We ran RPBE//rev-vdW-DF2 on cyclo[C(CH2CH3)(O)CHCHCHCHCH]* + * → cyclo[C(CH2CH3)(O)CHCCHCHCH]* + H* over Ru(0001) (remark: not checked against measurements) and found that its ΔE_rxn (species adsorbed separately) is 0.36 eV. We ran rev-vdW-DF2 on CCHCHCHCC(a) → CCCHCHCC(a) + H(a) on the Mo(111) facet (remark: not checked against measurements) and found that its ΔE_rxn (species adsorbed separately) is -0.49 eV.